DFT results

r2SCAN+rVV10 run on free-standing ZrO2 slab (parent phase: antipolar orthorhombic Pbca, orientation: (001), cation layers: 4), bare slab, Miller indices for a 10.1 × 5.3 × 5.1 Å cell (remark: the same calculation in HSE06 missed its lab check; it may have no barrier to the lower form; only metastable; the k-mesh can miss a band edge) finished: ionisation potential from the bulk valence band maximum averaged over the two faces = 7.31 eV
one-shot HSE06 on r2SCAN+rVV10 orbitals and geometries run on unsupported 6-cation-layer (010) slab cleaved from ferroelectric o-HfO2 (Pca21), polar axis ∥ c, biaxial strain ε = +3%, uncapped (remark: not checked against measurements; it may have no barrier to the lower form; only metastable; the k-mesh can miss a band edge) finished: two-surface average ionization energy (IE) = 8.19 eV, E_vac − E_CBM averaged over both faces = 2.85 eV, calculated band gap Eg (counting any surface states) = 5.34 eV
r2SCAN+rVV10 run on free-standing Hf0.5Zr0.5O2 slab (parent phase: antipolar orthorhombic Pbca, orientation: (211), cation layers: 5), indices based on a 10.0 × 5.2 × 5.1 Å unit cell, layered Hf/Zr ordering, bare surfaces (remark: the same calculation in HSE06 missed its lab check; the k-mesh can miss a band edge) finished: ionisation energy I from bulk Ev at the face with higher E_vac = 7.52 eV, bulk-referenced ionization potential on the side with the lower vacuum level = 7.47 eV
HSE06 on r2SCAN+rVV10 geometries run on unsupported 3-cation-layer slab model of the rutile (P42/mnm) TiO2 (110) surface, clean surface (remark: this method missed its lab check; the k-mesh can miss a band edge) finished: ionisation potential from the bulk valence band maximum averaged over the two faces = 8.41 eV